{"formula": "Lu₂ScInGaN₅", "sg": "Imm2", "xc": "PBEsol", "remark": "doubtful: the cell and its end members may not have kept one structure", "mixing energy relative to Sc₃InGaN₅ and Lu₃InGaN₅ in the Imm2 structure [meV/atom]": 7.202}